Simulation summary

Formula & Space group & System & Functional & Vacuum work function [eV] \\
\hline
Mg$_3$Hf$_2$ & No. 166 & (11$\bar{2}$0) facet, 11.1 Å slab & MS0 & 3.35 \\